Calculated properties

Compound	Space group	Case	Functional	Remark	Density of states within about 0.4 eV of the Fermi energy [states/eV per atom]
NPtTi₂V	Cmmm	-	PBEsol	doubtful: it relaxed to a cell whose proportions differ from the given one's by over 8%	0.816
BiPd₂Sr	Pna2₁	-	r2SCAN	-	0.314
Ag₃In₆Sr₂	P31m	neutral vacancy on the Sr sublattice (VSr), 33 atoms per supercell	PBEsol	-	0.430
La3ScO	R-3m	N substituting for O, 1 in 7	HSE06	-	0.773